PBEsol predicts that Ga₂Al₅P₇ [R3m, No. 160] (+2% uniaxial strain along [11-20], other dimensions held) has a theoretical smallest valence-to-conduction band gap at the same k-point of 1.750 eV.